Calculated properties

As₂PtSc₆Se₃ (C2/m) | DFT (r2SCAN) | bare intraband plasma frequency ħω_p: 2.58 eV | minimum principal-axis bare plasma energy ħω_p,min: 1.90 eV | energy of the lowest plasmon mode: 17.25 eV | solar absorptivity of the opaque material: 58 % | daylight transmittance of a 10 nm film: 50 % | spectral width of the hyperbolic regime: 0.00 eV